Computed values

Formula, Space group, Case, Method, Remark, Result
Cu2InAlO4, P-3m1, -0.8% biaxial strain parallel to (0001), DFT-PBEsol, -, mean electron mass 0.52 electron masses
K2NbSbO6, Fm-3m, -, SevenNet-0 (machine-learned potential), without LO-TO splitting, top optical phonon 775 cm⁻¹
Nb2Se5, I4/mmm, at 2 GPa, SevenNet-0 (machine-learned potential), -, volume 39.2 Å³ per atom
ordered Hf0.5Zr0.5O2, R-3m, -, DFT-r2SCAN, -, density 8.541 g/cm³; mean distance to the nearest neighbour 2.183 Å; lattice constant a 3.580 Å; lattice constant c 17.54 Å; mean distance from the Zr site to its 8 nearest neighbours 2.201 Å
TiWO5, Cc, +1.6% biaxial strain parallel to (100), DFT-PBE, -, mean electron mass 1.39 electron masses
Ta4CN3, P-3m1, -, MACE-MPA-0 (machine-learned potential), -, lowest optical phonon at the zone centre (negative if imaginary) 52.40 cm⁻¹
Na2AuP, Cmcm, uniaxially strained by +1% along [001], DFT-PBE, -, lowest optical phonon at the zone centre (negative if imaginary) 19.03 cm⁻¹
NaInB2C2, P-3m1, pressure: 6 GPa, DFT-PBE, -, density of states within about 0.2 eV of the Fermi level 0.204 states/eV per atom
GeSiO4, Cmmm, -, PBE0, -, computed band gap 5.42 eV
GaAlNAs, P3m1, -2.4% biaxial strain in the (0001) plane, DFT (LDA), -, density of states within about 0.2 eV of the Fermi level 0.169 states/eV per atom
Mn3ZnF8, P-42m, uniaxially strained by +1.2% along [001], SevenNet-0 (machine-learned potential), -, "energy relative to the unstrained cell 0.499 meV/atom; uniaxial stress, positive in tension 1.050 GPa"
SiO2, Fd-3m, -, DFT-PBE, doubtful, hole mass (harmonic mean over directions) 1.590 m_e
WGeTi, C2/m, -, DFT-r2SCAN, -, mean distance from the Ti site to its 10 nearest neighbours 2.859 Å
ScGa2BP4, Pm, at 8 GPa, PBE0, -, computed smallest direct gap 2.195 eV
B1 FeO, -, +2% biaxial strain parallel to (001), DFT-PBEsol, -, computed band gap 0.00 eV
Ti3NiSi4, Pmm2, pressure: 16 GPa, DFT-PBE, -, lattice constant a 3.666 Å; lattice constant b 7.343 Å; lattice constant c 3.719 Å; density 5.218 g/cm³; mean distance to the nearest neighbour 2.564 Å; shortest distance from Ti to its first shell of neighbours 2.551 Å